Simulation summary

HSE06-D3(BJ)//r2SCAN+rVV10 run on (100) germanium with a 2×1 dimer reconstruction and every dimer atom singly H-terminated, etch step (*Ge)2(*GeH)GeF + HF(g) + HF(g) → (*Ge)2GeF2 + *GeH2 + HF(g) (HF breaking the Ge-Ge dimer bond, with a second HF as the proton's relay), lateral cell size: 1.28 nm² (remark: its k-points omit Γ, so the gap may be too wide) finished: calculated HOMO–LUMO gap of the thin slab before the step, including surface states = 1.75 eV, E_HOMO (slab, before reaction, vs. vacuum) = -5.41 eV, vacuum-referenced lowest unoccupied eigenvalue of the slab prior to the step = -3.66 eV, calculated Eg of the thin slab at the TS, surface states included = 1.60 eV, calculated band gap Eg of the thin slab after reaction (surface states included, any gas-phase product removed) = 1.83 eV, E_HOMO − E_vac of the slab (after the step, any gaseous product desorbed) = -5.45 eV
HSE06-D3(BJ)//r2SCAN+rVV10 run on α-cristobalite SiO₂(101) surface with 4.9 single silanol groups/nm², reaction O-SiHCl2* + NH2 → O-SiCl2* + NH3 (hydrogen abstraction by a radical; following O-H* + SiHCl3 → O-SiHCl2* + HCl; the grafted Si is bonded to one O of the surface), computational cell spanning 1.63 nm^2 finished: calculated HOMO–LUMO gap of the thin slab before reaction (including surface states) = 7.79 eV, pre-reaction HOMO level of the slab relative to E_vac = -9.00 eV, lowest unoccupied eigenvalue of the slab prior to the step (E_vac = 0) = -1.21 eV, calculated thin-slab Eg at the TS including surface states = 3.65 eV, calculated thin-slab Eg including surface states after reaction and desorption of any gaseous byproduct = 3.08 eV, energy of the slab's highest occupied state with respect to vacuum after reaction and desorption of any gaseous byproduct = -6.77 eV
HSE06-D3(BJ)//r2SCAN+rVV10 run on (NH₂ + H)/Si(100)-(2×1) (one pair on each dimer, every NH₂ on the same side of the row), etch step (*Si)2(*SiH)Si(NH2) + H2O(g) + H2O(g) → (*Si)(*SiH)Si(NH2)(OH) + *SiH + H2O(g) (H2O breaking the Si-Si back bond, with a second H2O as the proton's relay), lateral cell size: 1.18 nm² (remark: its k-points omit Γ, so the gap may be too wide) finished: calculated HOMO–LUMO gap of the thin slab before the step, including surface states = 1.96 eV, E_HOMO (slab, before reaction, vs. vacuum) = -4.84 eV, vacuum-referenced lowest unoccupied eigenvalue of the slab prior to the step = -2.87 eV, calculated Eg of the thin slab at the TS, surface states included = 1.67 eV, calculated band gap Eg of the thin slab after reaction (surface states included, any gas-phase product removed) = 2.08 eV, E_HOMO − E_vac of the slab (after the step, any gaseous product desorbed) = -4.85 eV
r2SCAN+rVV10 run on bare surface of amorphous InGaZnO₄, reaction SiH2Cl2 → SiH2Cl* + Cl* (dissociative adsorption), computational cell spanning 1.16 nm^2 (remark: one patch of a glass that a learned potential made) finished: calculated HOMO–LUMO gap of the thin slab before reaction (including surface states) = 1.92 eV, calculated thin-slab band gap including surface states with the products adsorbed = 1.88 eV
HSE06-D3(BJ)//r2SCAN+rVV10 run on clean Si(001)-2×1, with its top layer of P, neutral Sn atom on Si's site, computational cell spanning 2.36 nm^2 (remark: its k-points omit Γ, so the gap may be too wide) finished: calculated gap of the thin slab with its surface states (with Sn in the sixth atomic layer) = 1.61 eV, highest occupied level of the slab (with Sn in the sixth atomic layer, relative to vacuum) = -6.08 eV, lowest unoccupied level of the slab (with Sn in the sixth atomic layer, relative to vacuum) = -4.47 eV, calculated gap of the thin slab with its surface states (with Sn in the ninth atomic layer) = 1.60 eV, highest occupied level of the slab (with Sn in the ninth atomic layer, relative to vacuum) = -6.08 eV, lowest unoccupied level of the slab (with Sn in the ninth atomic layer, relative to vacuum) = -4.48 eV
HSE06-D3(BJ)//r2SCAN+rVV10 run on NH₂/NH-terminated β-Si₃N₄(0001) (6.0 NH₂/nm², 6.0 NH/nm²), etch step (*N)2(*NH)Si(SH) + HF(g) + H2O(g) → (*N)2(*NH)SiF + H2O(g) + H2S(g) (HF replacing SH, with H2O as the proton's relay), lateral cell size: 1.50 nm² finished: calculated HOMO–LUMO gap of the thin slab before the step, including surface states = 4.36 eV, E_HOMO (slab, before reaction, vs. vacuum) = -5.16 eV, vacuum-referenced lowest unoccupied eigenvalue of the slab prior to the step = -0.80 eV, calculated Eg of the thin slab at the TS, surface states included = 4.29 eV, calculated band gap Eg of the thin slab after reaction (surface states included, any gas-phase product removed) = 4.30 eV, E_HOMO − E_vac of the slab (after the step, any gaseous product desorbed) = -5.04 eV
HSE06-D3(BJ)//r2SCAN+rVV10 run on alpha-Al₂O₃ (0001) after chlorination, with 5.1 singly coordinated Cl and 5.1 bridging OH per nm², etch step *AlCl + *OH + HF(g) + HF(g) → *AlCl-F + HF(g) + H2O(g) (HF turning OH into H2O, with a second HF as the proton's relay), lateral cell size: 1.37 nm² finished: calculated HOMO–LUMO gap of the thin slab before the step, including surface states = 6.88 eV, E_HOMO (slab, before reaction, vs. vacuum) = -9.46 eV, vacuum-referenced lowest unoccupied eigenvalue of the slab prior to the step = -2.58 eV, calculated Eg of the thin slab at the TS, surface states included = 6.37 eV, calculated band gap Eg of the thin slab after reaction (surface states included, any gas-phase product removed) = 6.85 eV, E_HOMO − E_vac of the slab (after the step, any gaseous product desorbed) = -9.48 eV
HSE06-D3(BJ)//r2SCAN+rVV10 run on fluorinated monoclinic ZrO2(-111), with 18.0 F per nm², etch step *ZrF5 + *O + HF(g) + HF(g) → *ZrF5-F + *O-H + HF(g) (HF splitting its H-F bond over ZrF5 and O, with a second HF as the proton's relay), lateral cell size: 1.33 nm² (remark: the surface is metastable, as it has a lower form) finished: calculated HOMO–LUMO gap of the thin slab before the step, including surface states = 5.85 eV, E_HOMO (slab, before reaction, vs. vacuum) = -10.49 eV, vacuum-referenced lowest unoccupied eigenvalue of the slab prior to the step = -4.64 eV